DFT results

r2SCAN+rVV10 predicts that the reaction Ru(chd)(CO)3 → Ru(chd)(CO)2* + CO (Ru(chd)(CO)3 = tricarbonyl(1,3-cyclohexadiene)ruthenium) on amorphous HfO2 with 6.7 OH per nm² (1.19 nm² cell) (remark: this method missed its lab check on barriers; one patch of a glass that a learned potential made) has an activation barrier (from the adsorbed state) of 1.44 eV and a transition-state energy (relative to the separated reactants) of 0.39 eV.

r²SCAN predicts that an O atom (bonded to 2 Ga and 1 Zn; 2.76 Å from the defect) at an O vacancy holding one H (charge +1; as H on metal; the missing O was bonded to 2 In and 1 Ga; nearest metals Ga at 1.8 Å, In at 2.0 Å, In at 2.4 Å, Zn at 3.2 Å and Zn at 3.3 Å) in non-crystalline InGaZnO4 formed by cooling at 3 kelvin per picosecond (remark: such values missed their lab check; a learned potential made the glass) has a quadrupole coupling C_Q of ¹⁷O of 5.11 MHz and a field-gradient asymmetry η of 0.14.

rev-vdW-DF2 gives the reaction Ru(EtCp)(dmpd)* → Ru(cyclo[C(CHCH3)CHCHCHCH])(dmpd)* + H* on Ru(0001) precovered with 0.6 dmpd per nm² (1.59 nm² cell, dmpd: 2,4-dimethylpentadienyl) (remark: this method missed its lab check on clean surfaces' barriers; any barrier to entering the layer is left out) an energy of the transition state relative to the gas-phase reactant of -0.91 eV.

r2SCAN+rVV10 predicts that RuO4 adsorbed on a full inhibitor layer of trimethoxy(phenyl)silane (bound by SiPh(OMe)3 + H* → SiC8H11O2* + CH4O; 2.1 per nm²), less one molecule per cell, on amorphous SiO2 with 4.1 OH per 100 Å² of surface (1.45 nm² cell) (remark: not checked against measurements; one patch of a glass that a learned potential made; the reference layer relaxed to a lower form; the slab has a lower form) has a molecular adsorption energy (negative if bound) of -0.60 eV.